compound	symmetry	case	theory	c-axis lattice thermal conductivity at 300 K from the Boltzmann transport equation with r2SCAN [W/(m·K)]
CdSc<sub>2</sub>O<sub>4</sub>	Fd-3m, cubic	temperature: 300	DFT (r2SCAN)	13.61
SnAs<sub>3</sub>	Pnnm, orthorhombic	temperature: 300	DFT (r2SCAN)	17.46